[r2SCAN+rVV10] H-Si(110) surface with each top Si atom singly terminated, etch step H2O2(g) → H2O (near the surface, with no covalent bond to it) + O (on the site's own Si and its neighbour Si), with the surface's Si-Si (the named bond) parted (the first reaction of H2O2 near the Si-Si chain bond of (*Si)(*SiH)2SiH), 1.25 nm² cell: scissile O–O bond length in the transition-state geometry = 1.77 Å, ν_imag(TS) (lower bound) = 518 cm^-1